[r2SCAN meta-GGA] Mg2Ni3Ir [R-3m]: electronic density of states N(EF) with SO coupling = 0.75 per eV per atom, atomisation energy per atom including spin-orbit effects = 4.15 eV atom⁻¹
[r2SCAN meta-GGA] Zr5MnRu4 [P4/mmm]: Zr 4d contribution to N(EF) in states per eV per Zr atom = 0.42, Mn 3d contribution to N(EF) in states per eV per Mn atom = 0.90, Ru 4d contribution to N(EF) in states per eV per Ru atom = 0.27
[r2SCAN meta-GGA] Tb3Ni6Al2 [Im-3m]: absorption cross section per unit volume of a small sphere in water from 400 to 700 nm = 18 μm²/μm³, absorption cross section per unit volume of a small sphere in water from 700 to 1350 nm = 4.4 μm²/μm³
[r2SCAN+U] CeMn3Cr4O12 [Im-3]: Ce atomic magnetic moment μ(Ce) = -0.91 μ_B, Mn atomic magnetic moment μ(Mn) = 3.44 μ_B, Cr atomic magnetic moment μ(Cr) = 2.41 μ_B
[r2SCAN meta-GGA] ZrRh2Pt8 [C2/m]: electronic density of states N(EF) with SO coupling = 1.13 per eV per atom, atomisation energy per atom including spin-orbit effects = 5.59 eV atom⁻¹
[r2SCAN meta-GGA] Ce2AuSi3 [P-6m2]: shortest Au–Si distance = 2.43 Å, Si–Si nearest-neighbor distance = 2.43 Å, shortest Ce–Si distance = 3.18 Å
[r2SCAN meta-GGA] La2Cu2Ga3 [Cmcm]: average Bader volume of La = 22.9 Å³, average Bader volume of Cu = 17.5 Å³, average Bader volume of Ga = 22.0 Å³
[r2SCAN meta-GGA] HfZrC [C2/m]: principal EFG component Vzz at the Hf site = 1.91 ×10²¹ V/m², Hf-site field-gradient asymmetry parameter = 0.18, Hf quadrupolar coupling magnitude = 155 MHz, highest Hf NQR frequency = 33.2 MHz, principal EFG component Vzz at the Zr site = 1.02 ×10²¹ V/m², Zr-site field-gradient asymmetry parameter = 0.28
[r2SCAN+U+rVV10] CsKMnCl4 [P21/m]: 3p orbital population per Cl atom (occupied states) = 5.7, occupied Cl 3p band center relative to the valence band maximum = -1.96 eV
[r2SCAN meta-GGA] EuAg4Sb2 [R-3m]: 5d orbital population per Eu atom (occupied states) = 1.7, 4f orbital population per Eu atom (occupied states) = 6.9, europium 4f band centre (filled states only, Fermi level at zero) = -0.35 eV, 4d orbital population per Ag atom (occupied states) = 9.9, silver 4d band centre (filled states only, Fermi level at zero) = -5.13 eV, 5s orbital population per Sb atom (occupied states) = 1.6
[r2SCAN meta-GGA] LiZrNiAl [F-43m]: 4d orbital population per Zr atom (occupied states) = 3.3, occupied Zr 4d band center relative to the valence band maximum = -1.59 eV, 3d orbital population per Ni atom (occupied states) = 8.8, occupied Ni 3d band center relative to the valence band maximum = -1.80 eV, 3p orbital population per Al atom (occupied states) = 2.8, occupied Al 3p band center relative to the valence band maximum = -1.86 eV
[r2SCAN meta-GGA] Sr2RhAg3Sn4 [P-4m2]: formation energy from the elements = -0.41 eV atom⁻¹